First-principles data

Formula, Space group, System, Method, Mean radial shift ⟨Δr⟩ of the defect's first neighbours (negative if inward) [angstrom], Largest displacement of a host atom [angstrom]
Cd2Hg3ZnTe6, P3m1, "neutral Hg vacancy (site 3 of 3), 36-atom cell", r2SCAN meta-GGA, -0.268, 0.279
Y3Si2I, #164, "neutral Si-site vacancy (V_Si), 24-atom cell", GGA-PBEsol, 0.011, 0.064
PbSnSSe, #160, "neutral Sn-site vacancy (V_Sn), 28-atom cell", GGA-PBEsol, 0.099, 0.172
InAlPSb, Pmm2, "neutral Sb-on-Al antisite, 32-atom cell", GGA-PBE, 0.227, 0.434